First-principles data

Within GGA-PBEsol, the barium manganese antimonide BaMnSb2 in I4/mmm (remark: not the ground state) is found to have a ΔH_f of -0.43 eV/atom.
SiGe in P63/mmc was studied in r2SCAN+rVV10 (remark: doubtful: it includes the strain energy of another functional's geometry), where its ΔH_f equals 0.45 eV/atom.
Within DFT-LDA, the niobium tungsten selenide NbW3Se8 in Pmm2 (remark: doubtful: it includes the strain energy of another functional's geometry) is found to have a ΔH_f of -0.66 eV/atom.
ZrS2 (zirconium(IV) sulfide) in I41/amd was studied in GGA-PBEsol (remark: doubtful: it includes the strain energy of another functional's geometry), where its ΔH_f equals -1.48 eV/atom. In the lab, ZrS2 (P-3m1) shows a formation enthalpy of -135.3 kcal/mol (298 K).
Within PET-OMat-S (machine-learned potential), Li2NdIn in Fm-3m (remark: not the ground state) is found to have a ΔH_f of -0.33 eV/atom.
GeTi3C3Sn in P3m1 was studied in rVV10, where its ΔH_f equals -0.05 eV/atom.
Within GGA-PBE, intermetallic Sm2Cr2Pt7Al16 in Immm is found to have a ΔH_f of -0.72 eV/atom.
In2NSb in P3m1 was studied in GGA-PBEsol, where its ΔH_f equals 0.28 eV/atom.
Within PBE+U, Sr2NiTeO6 in I4/m is found to have a ΔH_f of -2.32 eV/atom.
PbSi4C4Sn in R3m was studied in DFT-LDA (remark: doubtful: it includes the strain energy of another functional's geometry), where its ΔH_f equals -0.06 eV/atom.
Within MACE-MPA-0 (machine-learned potential), the magnesium zinc oxide MgZnO2 in Fmm2 is found to have a ΔH_f of -2.16 eV/atom.
Within GGA-PBEsol, Y4P2O3 in P-6m2 is found to have a ΔH_f of -2.50 eV/atom.
Ba2SnTiO6 in Fm-3m was studied in r2SCAN+rVV10, where its ΔH_f equals -3.03 eV/atom.
Within optB88-vdW, Pt2NBr in P-4m2 is found to have a ΔH_f of 0.36 eV/atom.
Within GGA-PBEsol, Mn2OTe in Pmm2 is found to have a ΔH_f of -0.71 eV/atom.
the gallium aluminum phosphide Ga2AlP3 in P63mc was studied in GGA-PBEsol, where its ΔH_f equals -0.46 eV/atom.
the indium gallium aluminum nitride InGa3Al2N6 in P3m1 was studied in PET-MAD-S 1.6 (machine-learned potential), where its ΔH_f equals -0.85 eV/atom.
TiW7 in Cmmm was studied in MACE-MPA-0 (machine-learned potential), where its ΔH_f equals -0.02 eV/atom.
the silver potassium indium fluoride Ag2KInF6 in Fm-3m was studied in r2SCAN meta-GGA, where its ΔH_f equals -2.00 eV/atom.
Within GGA-PBEsol, C14 ScFe2 in P63/mmc (spins ferromagnetic) is found to have a ΔH_f of -0.28 eV/atom.
NbSi4C5 in P3m1 was studied in PET-OMat-S (machine-learned potential), where its ΔH_f equals -0.09 eV/atom.
FeB2SnO6 in P-1 was studied in PBE+U, where its ΔH_f equals -2.39 eV/atom.
the gold gallium oxide AuGaO2 in P3m1 was studied in SevenNet-0 (machine-learned potential), where its ΔH_f equals -0.75 eV/atom.
FeGaO3 (gallium ferrite) in R32 was studied in GGA-PBEsol (remark: not the ground state), where its ΔH_f equals -1.49 eV/atom.
Within GGA-PBEsol, MgSiPAs in R3m is found to have a ΔH_f of -0.10 eV/atom.
manganese metagermanate ilmenite was studied in GGA-PBEsol, where its ΔH_f equals -1.63 eV/atom.
Within GGA-PBEsol, the calcium zinc oxide Ca3ZnO4 in Pm-3m is found to have a ΔH_f of -2.58 eV/atom.
the iron bismuth iodide FeBiI in Pmn21 was studied in SevenNet-l3i5 (machine-learned potential), where its ΔH_f equals 0.14 eV/atom.
the cobalt platinum palladium silicide CoPtPd2Si4 in Pm was studied in GGA-PBEsol, where its ΔH_f equals -0.67 eV/atom.
Pb6SSe2Te3 in C2 was studied in DFT-LDA (remark: doubtful: it includes the strain energy of another functional's geometry), where its ΔH_f equals -0.40 eV/atom.
Hf2SnSiO8 in Imm2 was studied in GGA-PBEsol, where its ΔH_f equals -2.85 eV/atom.
Within DFT-LDA, Sn2CGe in R3m is found to have a ΔH_f of 0.69 eV/atom.